Calculations on substitutional vanadium on the Si site in beta-Si$_3$N$_4$ (charge -2, spin 3/2, about Cs symmetry, nucleus: Si with 4 N at 1.63 to 1.76 Å, 2.95 Å from the atom with the most spin, mean of 2 alike) with DD-PBE0 on HSE06 geometries (remark: the isotropic part lacks core polarization) yield a Si-29 contact hyperfine constant of -7.24 MHz and an axial component b of the ²⁹Si hyperfine tensor (A∥ = a + 2b) of 0.65 MHz.